Compound & Functional & Remark & Calculated insulator bandgap Eg [eV] \\
\hline
film of B2Ca2O5 on 4H-SiC & dielectric-dependent PBE0 & a learned potential made the glass & 7.248 \\
amorphous GaLaO3 on monolayer WSe2 & dielectric-dependent PBE0 & a learned potential made the glass; this method failed its lab check & 5.277 \\
film of Sc0.9Ti0.1O1.55 on 4H-SiC & dielectric-dependent PBE0 & a learned potential made the glass & 5.872 \\
amorphous B0.7Nb0.3O1.8 on 4H-SiC & dielectric-dependent PBE0 & a learned potential made the glass & 6.828 \\
amorphous Y0.6Si0.4O1.7 on GaN & dielectric-dependent PBE0 & a learned potential made the glass & 6.907 \\
film of Si0.9Be0.1O1.9 on GaN & dielectric-dependent PBE0 & a learned potential made the glass & 9.516 \\
amorphous Al0.6Mg0.4O1.3 on Si & dielectric-dependent PBE0 & a learned potential made the glass; this method failed its lab check & 6.853 \\
film of NbN0.65O1.52 on 1L-MoTe2 & dielectric-dependent PBE0 & a learned potential made the glass; this method failed its lab check & 3.604 \\
amorphous Sr0.8Al0.2O0.67N0.29 on GaAs & dielectric-dependent PBE0 & a learned potential made the glass; this method failed its lab check & 2.841 \\
film of Al0.6Ti0.4O1.7 on GaN & dielectric-dependent PBE0 & a learned potential made the glass & 5.853 \\
amorphous Mg0.9Er0.1O1.05 on Si & dielectric-dependent PBE0 & a learned potential made the glass; this method failed its lab check; 4f levels left out & 5.728 \\
film of Mg0.8Si0.2O0.87N0.22 on 4H-SiC & dielectric-dependent PBE0 & a learned potential made the glass & 4.837 \\
film of Si0.4Zr0.6O2 on 4H-SiC & dielectric-dependent PBE0 & a learned potential made the glass & 6.726 \\
film of Ta0.6B0.4O2.1 on GaN & dielectric-dependent PBE0 & a learned potential made the glass & 6.449 \\
film of Hf0.4Si0.6O2 on InGaAs2 & dielectric-dependent PBE0 & a learned potential made the glass; this method failed its lab check & 7.980 \\
amorphous BaO on monolayer WS2 & dielectric-dependent PBE0 & a learned potential made the glass; this method failed its lab check & 3.697 \\